Simulation summary

formula	space group	system	method	remark	volume [Å³/atom]
Ag3YGa2Se6	I-4	-	DFT-r2SCAN	-	27
Ti3Te4	R-3	-2% biaxial strain in the (0001) plane	HISS+SOC	-	27
LaNd2SnO	P4/mmm, tetragonal	biaxially strained by -2% in the (001) plane	PET-OMat-S (machine-learned potential)	-	24
Fe3GeO4	I-42m, tetragonal	at p = 6 GPa	DFT-r2SCAN	not the ground state	12